| Crystal | System | Method | Remark | Result |
|---|---|---|---|---|
| ferroelectric Pca2_1 ZrO2(001) film sandwiched between Ti-terminated TiN(111) electrodes under short-circuit conditions | 8 cation planes thick, rock-salt TiN strained to fit the film, abrupt single-domain model, polarization counted from cubic fluorite, with 1/2 O removed for each outermost cation at its top interface, at the top electrode | r2SCAN+rVV10 | this method missed its lab check; a band edge is near the Fermi level in r2SCAN+rVV10, so carriers may spill into the film; electrons in the film probably pin an interface's barrier; includes any change in the interface's bonding | n-type SBH difference between polarization states (away from minus toward the electrode) 0.61 eV |
| shorted thin-film capacitor of wurtzite-structured ZnO(0001) with N-terminated ZrN(111) as top and bottom electrodes | 8 cation planes thick, rock-salt ZrN strained to fit the film, abrupt single-domain model | r2SCAN+rVV10 | this method missed its lab check; carriers spilled into the film in r2SCAN+rVV10, so barriers and fields reflect a pinned band edge, not the interface; includes any change in the interface's bonding | n-type SBH difference between polarization states (away from minus toward the electrode) 1.45 eV; λ_eff of the electrode/film interface 0.083 Å |